4H-silicon carbide (space group P6_3mc, no. 186), As–F complex (As_{Si}–F_{C}), 4H polytype, charge +1, spin 1/2, on the hexagonal site of Si and the quasi-cubic site of C, about C1 symmetry, nucleus: C with 3 Si at 1.87 to 1.89 Å and 1 As at 2.00 Å, 4.96 Å from the atom with the most spin; PBEsol on HSE06 geometries; isotropic ¹³C hyperfine coupling a: 41.6 MHz; axial ¹³C hyperfine coupling b (A∥ = a + 2b): 4.46 MHz; net spin on the atom (in its Voronoi cell): 0.051 electrons